Crystal & Space group & Theory & Result \\
\hline
MoZr4 & I4/m & DFT-r2SCAN & spectral width of the hyperbolic region 0.00 eV; metric chroma (C*) 1; L* 78; a* -1; b* (yellowness/blueness) 0.0; lowest of the three principal plasma energies 4.01 eV \\
PdBa & Cmcm & DFT-r2SCAN & spectral width of the hyperbolic region 0.00 eV; metric chroma (C*) 4; L* 71; a* 0.00; b* (yellowness/blueness) 4; lowest of the three principal plasma energies 1.42 eV \\
AlPt7Sr2As3 & I-4m2 & DFT-r2SCAN & spectral width of the hyperbolic region 0.00 eV; metric chroma (C*) 6; L* 77; a* 0.00; b* (yellowness/blueness) 6; lowest of the three principal plasma energies 1.29 eV \\
Ti2Ba2O5 & P4/mmm & DFT-r2SCAN & spectral width of the hyperbolic region 0.00 eV; metric chroma (C*) 6; L* 45; a* -2; b* (yellowness/blueness) -6; lowest of the three principal plasma energies 0.84 eV \\
LiGe3As3 & R3m & r2SCAN+rVV10 & spectral width of the hyperbolic region 0.00 eV; metric chroma (C*) 6; L* 74; a* -6; b* (yellowness/blueness) -1; lowest of the three principal plasma energies 2.05 eV \\
SnIn8O8 & Fm-3m & DFT-r2SCAN & spectral width of the hyperbolic region 0.00 eV; lowest of the three principal plasma energies 2.68 eV; ratio of the second-largest to the largest principal plasma energy 1; plasmonic figure of merit −ε′/ε″ at 633 nm 0.00; reflectance contrast between polarisations at 633 nm 0 points \\
In2MoS2 & P-6m2 & DFT-r2SCAN & spectral width of the hyperbolic region 0.00 eV; metric chroma (C*) 12; L* 78; a* 6; b* (yellowness/blueness) 10; lowest of the three principal plasma energies 3.20 eV \\
TbPrTe2 & R-3m & r2SCAN+rVV10 & spectral width of the hyperbolic region 0.00 eV; metric chroma (C*) 33; L* 56; a* 23; b* (yellowness/blueness) 24; lowest of the three principal plasma energies 5.03 eV \\
AlZn & I4_1md & DFT-r2SCAN & spectral width of the hyperbolic region 0.00 eV; metric chroma (C*) 6; L* 91; a* -3; b* (yellowness/blueness) -4; lowest of the three principal plasma energies 7.96 eV \\
Pt2LaSr7 & Cmmm & DFT-r2SCAN & spectral width of the hyperbolic region 0.00 eV; metric chroma (C*) 18; L* 84; a* -3; b* (yellowness/blueness) 17; lowest of the three principal plasma energies 2.29 eV \\
Ti9Ge2N8 & P-3m1 & DFT-r2SCAN & spectral width of the hyperbolic region 0.00 eV; metric chroma (C*) 14; L* 79; a* 1; b* (yellowness/blueness) 14; lowest of the three principal plasma energies 2.38 eV \\
Ti3Ta3N7 & R3 & DFT-r2SCAN & spectral width of the hyperbolic region 0.00 eV; metric chroma (C*) 22; L* 82; a* 1; b* (yellowness/blueness) 22; lowest of the three principal plasma energies 1.96 eV \\
CuSeS & P213 & r2SCAN+rVV10 & spectral width of the hyperbolic region 0.00 eV; metric chroma (C*) 21; L* 57; a* -9; b* (yellowness/blueness) -19; lowest of the three principal plasma energies 3.97 eV \\
AuAg4Ca & F-43m & DFT-r2SCAN & spectral width of the hyperbolic region 0.00 eV; metric chroma (C*) 9; L* 86; a* 1; b* (yellowness/blueness) 9; lowest of the three principal plasma energies 5.47 eV \\
Lu3GeS2 & Immm & DFT-r2SCAN & spectral width of the hyperbolic region 0.00 eV; metric chroma (C*) 2; L* 62; a* -2; b* (yellowness/blueness) -1; lowest of the three principal plasma energies 4.25 eV \\
CaAl2 & P6/mmm & DFT-r2SCAN & spectral width of the hyperbolic region 0.26 eV; metric chroma (C*) 4; L* 81; a* 0.00; b* (yellowness/blueness) 4; lowest of the three principal plasma energies 5.04 eV \\
NiCo3Si8 & Pm-3m & DFT-r2SCAN & spectral width of the hyperbolic region 0.00 eV; metric chroma (C*) 12; L* 61; a* -2; b* (yellowness/blueness) -12; lowest of the three principal plasma energies 5.96 eV \\
InScO & R-3m & DFT-r2SCAN & spectral width of the hyperbolic region 0.64 eV; metric chroma (C*) 6; L* 79; a* 3; b* (yellowness/blueness) -5; lowest of the three principal plasma energies 1.62 eV \\
Al6CuPt2 & P-3m1 & DFT-r2SCAN & spectral width of the hyperbolic region 0.00 eV; metric chroma (C*) 31; L* 86; a* 0.00; b* (yellowness/blueness) 31; lowest of the three principal plasma energies 6.12 eV \\
Sc2TeS & R3m & DFT-r2SCAN & spectral width of the hyperbolic region 0.00 eV; metric chroma (C*) 11; L* 67; a* 6; b* (yellowness/blueness) 8; flat-surface solar absorptance 53 % \\
SrNd3Te4 & P63mc & DFT-r2SCAN & spectral width of the hyperbolic region 0.08 eV; metric chroma (C*) 20; L* 46; a* 19; b* (yellowness/blueness) -1; lowest of the three principal plasma energies 1.73 eV \\
Zr5C3As2 & R-3m & DFT-r2SCAN & spectral width of the hyperbolic region 0.37 eV; metric chroma (C*) 3; L* 74; a* -3; b* (yellowness/blueness) 2; lowest of the three principal plasma energies 1.91 eV \\
Al3Cu9Ge & P-43m & DFT-r2SCAN & spectral width of the hyperbolic region 0.00 eV; metric chroma (C*) 3; L* 84; a* 1; b* (yellowness/blueness) 3; lowest of the three principal plasma energies 3.65 eV \\
Pb4Sb2Te & R-3m & DFT-r2SCAN & spectral width of the hyperbolic region 0.00 eV; metric chroma (C*) 1; L* 91; a* -1; b* (yellowness/blueness) -1; flat-surface solar absorptance 28 % \\